With PBEsol with a finer k-mesh on r²SCAN+rVV10 geometries, we obtain for a shorted capacitor of polar (Pca21) Hf0.5Zr0.5O2 (111) between Rh(111) electrodes (6 cation planes thick, ordered alloy, fcc Rh strained to fit the film, abrupt single-domain model, polarization counted from cubic fluorite, polarized from bottom to top, with one O vacancy just above cation plane 5 from the bottom (by its place in the cubic fluorite), on a site that is threefold in the bulk, one per 45 Å², neutral cell) (remark: not checked against measurements; the defect is spread over several sites) a vacancy formation energy (relative to O2 at 0 K, uncorrected) of 4.60 eV.
With PBEsol with a finer k-mesh on r²SCAN+rVV10 geometries, we obtain for a short-circuited TiN(111)/Hf₀.₅Zr₀.₅O₂(001)/TiN(111) capacitor with a polar Pca2_1 film and Ti-terminated electrodes (8 cation planes thick, ordered alloy, rock-salt TiN strained to fit the film, abrupt single-domain model, polarization counted from cubic fluorite, polarized from bottom to top, with one O vacancy between cation planes 6 and 7 from the bottom, on a site that is fourfold in the bulk, one per 79 Å², neutral cell) (remark: not checked against measurements; the film became distorted at an interface) a vacancy formation energy (relative to O2 at 0 K, uncorrected) of 5.81 eV.
Calculations on a short-circuited Ru(0001)/Hf₀.₅Zr₀.₅O₂(111)/Ru(0001) capacitor with a polar Pca2_1 film (6 cation planes thick, ordered alloy, hcp Ru strained to fit the film, abrupt single-domain model, polarization counted from cubic fluorite, polarized from bottom to top, with one O vacancy just under cation plane 2 from the bottom (by its place in the cubic fluorite), on a site that is fourfold in the bulk, one per 45 Å², neutral cell) with LDA on r²SCAN+rVV10 geometries (remark: not checked against measurements) yield a vacancy formation energy (relative to O2 at 0 K, uncorrected) of 6.31 eV.
With r²SCAN+rVV10, we obtain for a short-circuited Mo(110)/Hf₀.₅Zr₀.₅O₂(001)/Mo(110) capacitor with a polar Pca2_1 film (8 cation planes thick, ordered alloy, bcc Mo strained to fit the film, abrupt single-domain model, polarization counted from cubic fluorite, polarized from bottom to top, with one O vacancy in the outermost layer at the top interface, one per 79 Å², neutral cell) (remark: not checked against measurements) a vacancy formation energy (relative to O2 at 0 K, uncorrected) of 4.32 eV, a number of electrons that the defect gives the bottom electrode's own atoms (Bader) of -0.02 and a number of electrons that the defect gives the top electrode's own atoms (Bader) of 0.92.